Q: What does GGA-PBEsol give for InB3N2Sb2 (P-4m2, No. 115)?
A: The average volume per atom is 13.9 Å^3/atom.

Task: estimate the HSE result for LaScSb (P4/nmm).
Answer: average volume per atom 28.5 Å^3/atom

Task: estimate the GGA-PBEsol result for Cr3Si-type SnMo3 (ε_biax = -3% in the (001) plane, all other strains zero) (remark: without LO-TO splitting).
Answer: top zone-centre optical mode 284 cm-1

Task: estimate the HSE12 result for Zn2Be2TeSe3 (Pm, No. 6) ((100) biaxial strain, ε = +1%).
Answer: average volume per atom 21.6 Å^3/atom

Q: What does GGA-PBEsol give for CdMgSeS (Cc, No. 9)?
A: The average volume per atom is 25.3 Å^3/atom.

Task: estimate the r²SCAN result for PtZn2Ga (P4/mmm).
Answer: ρ × λ parallel to the c axis 11.15 10⁻¹⁶ Ω m²

Task: estimate the r2SCAN+D3(BJ) result for TaZrSeTe3 (P3m1, No. 156) (ε_biax = +1% in the (0001) plane, all other strains zero) (remark: without LO-TO splitting).
Answer: top zone-centre optical mode 251 cm-1

Task: estimate the GGA-PBEsol result for Pb4S2SeTe (R3m, No. 160).
Answer: computed VBM–CBM gap 0.30 eV

Task: estimate the HISS+SOC result for CdPb2I6 (P-31m, No. 162).
Answer: computed VBM–CBM gap 2.76 eV

Task: estimate the MACE-MPA-0 (machine-learned potential) result for GaBa3O (Pm-3m, No. 221).
Answer: average volume per atom 32.7 Å^3/atom

Task: estimate the r2SCAN+rVV10 result for In2CdF4 (I4/mmm) (+3.6% biaxial strain in the (001) plane).
Answer: cell length a 3.977 Å, length of lattice vector c 14.92 Å, D_calc 5.883 g cm⁻³, average distance from each atom to its closest neighbor 2.390 Å, shortest In nearest-neighbour distance 2.412 Å and longest In–X distance (X = first-shell neighbor) 2.412 Å

Task: estimate the PET-OMat-S (machine-learned potential) result for ZnCuLa2 (R3m, No. 160) (remark: doubtful: it includes the strain energy of another functional's geometry).
Answer: E_form -0.18 eV atom⁻¹